Computed values

Crystal	Symmetry	Case	Functional	Remark	Total magnetic moment per atom [Bohr magnetons per atom]
CuNi2Co (100) surface	I4/mmm	slab thickness = 7.0 Å	mTASK	-	0.85
NiCo2AgF8	-	thin (010)-oriented layer, thickness: approx. 10 Å, indexing: ordered cell	HSE06	not the ground state	0.75
Ni3Co2Fe3 (110) surface	P4mm	slab thickness = 5.2 Å	GAM	-	1.81
ZnIr3Fe2 (101) surface	P4/mmm	slab thickness = 10.4 Å	r²SCAN	-	1.14
NiAu	-	(001) film, about 14 Å thick, with Cu for the outermost Au	r²SCAN	-	0.28
BaMoF6	R-3m	-	HSE06	-	0.25
Ru2Cr (010) surface	Pnma	slab thickness = 6.0 Å	GGA-PBEsol	-	0.22
Pb2RuKO6	P21/c	-	HSEsol	-	0.14